First-principles data

amorphous HfO2 surface with an OH density of 6.7 nm⁻², reaction O-H* + InMe3 → O-InMe2* + CH4 (InMe3 = trimethylindium) at a full inhibitor layer of aniline (bound by aniline + OH* → C6H6N* + H2O; 4.2 per nm²), lateral cell area 1.19 nm², under 10 Pa of gas by transition-state theory on rev-vdW-DF2//r2SCAN+rVV10 (remark: not checked against measurements; one patch of a glass that a learned potential made; with estimated vibrations) → kB T² d ln k/dT for the reaction from the adsorbed state at 250 °C 1.42 eV, log10 of the surface reaction rate constant relative to the adsorbed state, k in s⁻¹, T = 250 °C -4.5, common logarithm of the rate coefficient for the reverse process (per second) at 250 °C -5.7, decadic logarithm of the reaction probability per incident molecule at 250 °C -16.7
bare Ru(0001), reaction AlH3(NMe3) → AlH2(NMe3)* + H* (AlH3(NMe3) = trihydrido(trimethylamine)aluminium) at a full inhibitor layer of (dimethylamino)trimethylsilane (bound by SiMe3(NMe2) → SiC5H14N* + ½ H2; 1.9 per nm²), less one molecule per cell,, 1.57 nm² cell, gas at 10 Pa by transition-state theory on r2SCAN+rVV10 (remark: not checked against measurements; an unconfirmed saddle; assumes that the H is carried off; with estimated vibrations) → lg(r_net / s⁻¹) per site, competing pathways excluded, T = 150 °C 4.4, lg(r_net / s⁻¹) per site, competing pathways excluded, T = 250 °C 4.4, lg(r_net / s⁻¹) per site, competing pathways excluded, T = 350 °C 4.3